| formula | symmetry | system | theory | remark | result |
|---|---|---|---|---|---|
| C6H4F4Br2N2 | P-1, no. 2 | with the lattice vectors of C6H4F4I2N2 | HSE06+D3 | doubtful | hole effective mass mh* harmonically averaged over directions 2.994 m₀ |
| PO2 | Im-3 | - | rev-vdW-DF2 | - | hole effective mass mh* harmonically averaged over directions 3.034 m₀; median optical transition energy 7.266 eV |
| nitrogen | P6_3/mmc, no. 194 | - | r2SCAN+D3(BJ) | doubtful | hole effective mass mh* harmonically averaged over directions 3.120 m₀ |
| KMg4As3 | R-3m | - | MS2 | - | hole effective mass mh* harmonically averaged over directions 0.363 m₀ |